Simulation summary

WC run on TiHfGaAl (space group Pmmm, #47) finished: density of states within about 0.2 eV of the Fermi level = 0.736 states/eV per atom, mean Fermi velocity = 4.325 10⁵ m/s
AM05 run on LaSbAs (space group P6̄m2, #187) finished: density of states within about 0.2 eV of the Fermi level = 0.622 states/eV per atom
LDA run on Ir3Ge (space group I4/mcm), on the lattice of Ir3Si finished: density of states within about 0.2 eV of the Fermi level = 0.547 states/eV per atom
MS-PBEl run on AlLaSn (space group I4/mmm, #139) (remark: doubtful: the average over energy may be far from the value at the Fermi level itself, and can even change the other way) finished: density of states within about 0.2 eV of the Fermi level = 0.606 states/eV per atom
HSE06 run on FeRhPt4 (space group Amm2), on the lattice of FeRhNi4 finished: density of states within about 0.2 eV of the Fermi level = 0.398 states/eV per atom, spin polarisation near the Fermi level = -29.53 %, largest spin moment on one atom = 3.474 μB
HSE06 run on RhCo₅ (space group P4/mmm, #123) finished: density of states within about 0.2 eV of the Fermi level = 0.486 states/eV per atom, spin polarisation near the Fermi level = -55.90 %, largest spin moment on one atom = 2.131 μB
GGA-PBEsol run on Ti3Co2Cu (space group P4/mmm), +3% biaxial strain in the (001) plane finished: density of states within about 0.2 eV of the Fermi level = 1.055 states/eV per atom, largest spin moment on one atom = 0.000 μB, energy relative to the unstrained cell = 10.36 meV/atom, mean in-plane stress, positive in tension = 4.369 GPa, spin polarisation near the Fermi level = 1.80 %
HISS run on Pd₂CuSn₄ (space group R3̄m, #166), at 4 GPa finished: density of states within about 0.2 eV of the Fermi level = 0.259 states/eV per atom
optB88-vdW run on Au₂ZnSnTe₄ (space group I4̄2m, #121) finished: density of states within about 0.2 eV of the Fermi level = 0.194 states/eV per atom
MS-PBEl run on InGdPtGe₂ (space group I4̄m2, #119) finished: density of states within about 0.2 eV of the Fermi level = 0.489 states/eV per atom, spin polarisation near the Fermi level = -2.79 %, largest spin moment on one atom = 6.870 μB
WC run on HfCuSi₂ (space group P4/nmm, #129), +2.4% biaxial (001) strain at constant perpendicular cell length finished: density of states within about 0.2 eV of the Fermi level = 0.415 states/eV per atom
GGA-PBEsol run on L12 Ni₃Mn finished: density of states within about 0.2 eV of the Fermi level = 1.141 states/eV per atom, spin polarisation near the Fermi level = 12.26 %, largest spin moment on one atom = 3.060 μB [measured: ordered moment = 3.2 μB (for Mn, ordered alloy)]